Calculated properties

ZrPtZn (130) surface in No. 63 by r²SCAN → r2SCAN-calculated hydrogen adsorption energy ΔE_H -0.62 eV, r2SCAN-calculated oxygen adsorption energy ΔE_O -2.04 eV, E$_{ads}$(H) − E$_{ads}$(O) (r2SCAN) 1.42 eV